{"compound": "a-InGaZnO (In:Ga:Zn = 2:1:3)", "system": "In atom (bonded to 4 O; 3.23 Å from the defect) at an O vacancy (charge 0; the missing O was bonded to 3 In and 1 Zn; nearest metals In at 1.7 Å, Zn at 1.9 Å, In at 2.5 Å, In at 2.6 Å and In at 3.2 Å)", "method": "r²SCAN", "remark": "such values missed their lab check, which had only other elements; a learned potential made the glass; includes a lasting rearrangement of the glass", "¹¹⁵In quadrupolar coupling constant C_Q [MHz]": -326, "EFG asymmetry parameter η": 0.68}
{"compound": "c-elemental silicon", "system": "(Na_i + Au_Si) complex, charge -2, atom: Au with 4 Si at 2.31 to 2.44 Å and 1 Na at 2.55 Å, part of the defect", "method": "r2SCAN ΔSCF", "remark": "such values missed their lab check, which had only other elements; the reference defect: the ground state's spin is unsure; one k-point can split like atoms by about 0.3 eV; the frozen core may make Au's shifts too large; less sure, as charge may have moved towards the hole", "Au 4f core-level binding energy shift relative to substitutional Au on the Si site in charge state -1 [eV]": -1.07, "final-state contribution to the Au 4f core-level shift relative to Au on the Si site in charge state -1 [eV]": 0.04}
{"compound": "monoclinic arsenic(III) selenide", "system": "Ni_i center", "method": "G₀W₀@r2SCAN + r2SCAN+rVV10 relaxation energies", "remark": "a lower state may be missing; less sure for a partly filled d or f shell; a charge may not be stable; not converged with the cell's size; not checked against measurements", "(+1/0) CTL above the VBM [eV]": 0.84}
{"compound": "elementary step AlH(CH3)2* ⟶ AlH(CH3)* + CH3* on RuAl(100) (Al termination) precovered with 1.9 PF3/nm²", "system": "1.07 nm² cell", "method": "RPBE//rev-vdW-DF2", "transition-state energy relative to the separately adsorbed products [eV]": 0.49, "ETS relative to the gas-phase reactant [eV]": -0.51, "TS energy shift, covered minus clean surface, gas-referenced [eV]": 0.09}
{"compound": "one Ta adatom on strained Ru(0001) (εxx = εyy = +3%)", "method": "RPBE", "remark": "the same calculation in r2SCAN+rVV10 missed its lab check on metal adatoms", "atomic adsorption energy with respect to the isolated atom (negative means binding) [eV]": -7.388}
{"compound": "CH3CH2I* dissociation to CH3CHI* and H* on the Ir(111) surface at a Cp precoverage of 1.9 nm⁻²", "system": "1.61 nm² cell", "method": "harmonic transition-state theory on r2SCAN+rVV10//rev-vdW-DF2", "remark": "the same calculation in rev-vdW-DF2 missed its lab check on clean surfaces' barriers; the layer has a lower arrangement that the search missed; further bonds break past the saddle", "log10 of the forward rate coefficient in s⁻¹ at 200 °C": 2.7, "log10 of the forward rate coefficient in s⁻¹ at 300 °C": 4.3, "log10 of the forward rate coefficient in s⁻¹ at 400 °C": 5.5, "log10 of the reverse reaction rate per site in s⁻¹ at unit coverages and 300 °C": 1.2}
{"compound": "Ga vacancy near the pseudomorphic Al0.25Ga0.75N/GaN(0001) interface", "system": "1.6 Å into the GaN from interface 2, the N face, (000-1), of GaN against Al0.25Ga0.75N, at a site bonded to 4 N", "method": "TASK", "remark": "one site in one model; one charge is only metastable; the defect moves or rebonds away from this site; the same calculation in HSE06 missed its lab check", "energy of the +4/+3 transition level relative to the valence-band edge of GaN [eV]": -0.51}
{"compound": "TaP (tantalum monophosphide)", "space_group": "I41md", "system": "decohesion between adjacent (001) planes, NbAs-type structure, cut between atomic planes 1.90 Å apart, with Ta outermost on one side and P on the other", "method": "r²SCAN", "remark": "not checked against measurements; r2SCAN probably overstates the clean faces' magnetism; the clean faces are a reconstruction, which may need heat to form", "relaxed W_sep (1×1 cell, total for the two surfaces) [J/m²]": 3.57}
{"compound": "O3 on Ge(111) terminated by one H atom per surface Ge atom", "system": "coverage 0.80 per nm², reacted: split into O (on Ge) and O2 (on Ge), 1 O-O bond opened", "method": "HSE06-D3//r2SCAN+rVV10", "remark": "not checked against measurements; other products may be lower", "reaction energy for chemisorption from the gas, with reaction at the surface (negative = exothermic) [eV]": -4.40}
{"compound": "indium zinc oxide (amorphous, 2 In per 1 Zn)", "system": "Zn atom (bonded to 5 O; 3.20 Å from the defect) at interstitial H (charge -1; as a hydroxyl; nearest metals In at 2.5 Å, Zn at 2.5 Å, In at 2.6 Å, In at 2.7 Å and In at 3.0 Å)", "method": "r²SCAN", "remark": "such values missed their lab check; a learned potential made the glass; it may ionize in a larger cell; metals trap two of the electrons, and in HSE06 such forms are almost never as stable as charge +1", "QCC C_Q for Zn-67 [MHz]": -21.1, "EFG asymmetry parameter η": 0.77}
{"compound": "β-phase ZrF4(100) with a single added ZrF4 unit", "system": "ligand transfer F* + AlCl(CH3)2 → Cl* + AlF(CH3)2, which hands Cl to the added Zr atom (originally bonded to 6 F), 1.54 nm² cell", "method": "r2SCAN+rVV10", "change in zero-point energy on adsorption, before reaction [eV]": 0.06, "ΔZPE of reaction (separated reactants → separated products) [eV]": 0.01}
{"compound": "clean AlN(10-10)", "system": "F atom (bonded to C; F-C 1.36 Å; one of 3 alike) of intact adsorbed hexafluorobutadiene, coverage 1.08 per nm²", "method": "r2SCAN on r2SCAN+rVV10 geometries", "remark": "at best metastable, as a reacted form is lower", "net Bader charge of the fluorine atom in the ground state [e]": -0.68, "F Bader charge (core-hole state, incl. hole charge) [e]": 0.04, "extra electrons in the adsorbate's Bader volumes with the core hole relative to the ground state (overestimate of charge transfer)": 0.29, "range of initial-state F 1s core-level shifts among like atoms (max − min) [eV]": 0.75}